First-principles data

compound  symmetry  case  method  remark  result
telluronevskite (Bi3TeSe2)  -  temperature: 300, doping: 20  r2SCAN  -  complexity factor Nv*K* at an electron doping level of 10²⁰ cm⁻³ and T = 300 K 5.1; n-type PF_best/PF_worst at 300 K and the optimal doping for the best axis 3.9; complexity factor (p-type, 10²⁰ carriers/cm³, 300 K) 5.3; p-type PF_best/PF_worst at 300 K and the optimal doping for the best axis 29.8; two-signed S(300 K) -12 μV K⁻¹
Ta16InBa7O48  Cm, monoclinic  -  B3LYP  the magnetic order is undecided  net magnetic moment μ 0.01 μB per atom
In2Ag2Te3S  C2, monoclinic  -  a fit to the RPA's screening (on r2SCAN's bands)  -  inverse screening length 1.16 Å⁻¹
Y2AsO  Pmmn, orthorhombic  -  r2SCAN+rVV10  -  crystallographic density Dx 5.37 g/cm³; decomposition energy (negative if stable) 42 meV atom⁻¹; atomization energy per atom 6.16 eV per atom; electronic density of states at the Fermi level N(EF) 0.32 per eV per atom
CuRh3Ti2  P-3m1, trigonal  -  r2SCAN  -  ΔHf -0.73 eV per atom
α-Li3BN2  -  -  r2SCAN  -  self-trapped hole level depth 1.15 eV; self-trapped hole (STH) binding energy 0.27 eV
Ca3Tl2O6(100) surface  Pbam, orthorhombic  on: cation  r2SCAN  with the H2O split  E_ads(H2O) on a metal or metalloid ion -2.54 eV
Bi2O2S  Pnnm, orthorhombic  Cl(O) defect  a hydrogen-like model (on r2SCAN's band mass)  a hydrogen-like estimate  donor CTL below the CB minimum 0.00 eV; deepest defect transition level, from the nearer of the VBM and CBM 0.00 eV
half-Heusler HfCoSb  F-43m  no spin  r2SCAN  -  cell volume per atom 18.3 Å3/atom
Ni8Co4Fe(11-4) surface  C2/m, monoclinic  -  r2SCAN  -  surface formation energy 2.23 J m-2
Cr7PdMn16O32  P-1, triclinic  -  HSE06  the magnetic order is undecided  net magnetic moment μ 0.07 μB per atom
Tc2WHf  Fm-3m, cubic  -  r2SCAN  -  bulk elastic modulus 261 GPa
Sr2TeS(110) surface  P4/mmm, tetragonal  -  r2SCAN+rVV10  -  ionization energy 4.88 eV
ZnCu2SiTe4  I-4, tetragonal  -  r2SCAN  -  r2SCAN electronic dielectric constant 11.00
InAuNi  P6_3/mmc, hexagonal  -  r2SCAN  -  crystallographic density Dx 12.80 g/cm³; decomposition energy (negative if stable) 118 meV atom⁻¹; atomization energy per atom 3.54 eV per atom; electronic density of states at the Fermi level N(EF) 0.43 per eV per atom
Rh3B(101) surface  Pnma, orthorhombic  -  r2SCAN  -  vacuum work function 4.85 eV
Mg3Fe4V6O24  P-1  -  r2SCAN+U  -  OH adsorption free energy 2.52 eV; OER overpotential 1.29 V; ΔG_O* − ΔG_OH* 2.26 eV
Mn2Li6O7  P-1, triclinic  -  r2SCAN+U  -  cell volume per atom 8.6 Å3/atom
Cd8Mg7SrTe8Se8  P1, triclinic  -  HSEsol  -  computed energy gap including spin-orbit interaction 1.63 eV; crystallographic density Dx 4.76 g/cm³; decomposition energy (negative if stable) 84 meV atom⁻¹
La2CaC  P-3m1, trigonal  -  r2SCAN  -  surface energy of the most stable facet and termination in the C-rich limit 0.48 J m-2
HgMg2Te3  Cc, monoclinic  Li(i) defect  the study of a defect (r2SCAN+rVV10, against HSE06's band edges)  -  ΔEf of the defect at midgap under optimal growth conditions for its formation 0.40 eV; energy to form the interstitial from its elemental reservoir at a mid-gap Fermi level -1.21 eV
In7Bi8LuO24  P1, triclinic  -  r2SCANh  -  cell volume per atom 14.1 Å3/atom
InSiSe3  R-3  -  HSE06  -  computed electronic band gap 1.68 eV
Cd3B2O6  P-1, triclinic  -  r2SCAN+rVV10  -  elastic shear modulus 31 GPa; tensile modulus 85 GPa